Computed values

formula, symmetry, functional, remark, result, experimental value
hcp Re, -, optB86b-vdW, -, lattice constant a 2.765 Å; lattice constant c 4.461 Å, "a = 2.76, c = 4.46 Å (hexagonal)"
Cl5KPb2, No. 14, HSE, it relaxed far from the starting structure; the highest polar mode's, TO phonon at Γ 214 cm⁻¹, -
defect chalcopyrite In2Te4Zn, -, rev-vdW-DF2, -, lattice constant a 6.180 Å; lattice constant c 12.379 Å, "a = 6.122, c = 12.24 Å (defect chalcopyrite, 298 K)"
rock-salt SeSr, -, HSE, -, elastic constant C33 98.7 GPa; elastic constant C44 22.7 GPa; elastic constant C66 22.7 GPa, -